Computed values

Task: estimate the the study of a defect in DD-RSH-CAM (with r²SCAN's lattice and size correction) result for a H_i center in zinc oxide (ZnO).
Answer: formation energy of interstitial H⁺ at the valence-band top, from H2 gas, by DD-RSH-CAM -1.89 eV

Task: estimate the the study of a defect in DD-RSH-CAM (with r²SCAN's lattice and size correction) result for interstitial H in BaSr3Ti4O12 (I4mm).
Answer: formation energy of interstitial H⁺ at the valence-band top, from H2 gas, by DD-RSH-CAM -2.06 eV

Task: estimate the the study of a defect in DD-RSH-CAM (with r²SCAN+rVV10's lattice and size correction) result for a H_i center in beta-antimony tribromide.
Answer: formation energy of interstitial H⁺ at the valence-band top, from H2 gas, by DD-RSH-CAM -0.60 eV